Calculations on a neutral native Sn interstitial (Sn(i)) in ZnSnSi2O7 in C2/c (44-atom cell) with HSE06 yield a computed max. energy gap near E_F of 2.586 eV and a computed gap between the highest occupied and lowest unoccupied levels of 2.586 eV.
Calculations on the (001) surface of AuAg in Pmma (10.0 Å film) with HSE06 yield a computed bandgap energy of 0.00 eV.
With r²SCAN, we obtain for a neutral Al-on-Na antisite in NaAlH4 in I41/a (60-atom cell, from the pure elements) a formation energy of 3.31 eV.
With PBEsol, we obtain for the neutral B vacancy (VB) in Mg2Pt6B in Fm-3m (36-atom cell, from the pure elements) a formation energy of 1.82 eV.
Calculations on Mg5In4Ga in P4/mmm with PBEsol yield a density of states within about 0.4 eV of the Fermi energy of 0.375 states/eV per atom.
With TM, we obtain for Pt incorporated on the Ni sublattice (PtNi) (site 1 of 3) in Ni5AuAgIn5 in Cm (1 in 15) a density of states within about 0.4 eV of the Fermi energy of 0.489 states/eV per atom.
With HSE06, we obtain for V2MoFe in P4/mmm a density of states within about 0.4 eV of the Fermi energy of 0.342 states/eV per atom.
Calculations on the (010) surface of HgZnSSe in Pm (6.0 Å film) with HSE06 yield a computed bandgap energy of 2.40 eV.